Task: estimate the HSE06 result for Al on Ga's site next to a vacancy of Ga in wurtzite GaN [P63mc] (net spin 2 μB at charge -1 and 1 μB at charge -2) (remark: the carrier changes its orbital on the way; from an extrapolated curve; such barriers missed their lab check, and real ones can be far lower).
Answer: hole capture barrier E_b (classical, CCD, initial charge state q = -2) 1.22 eV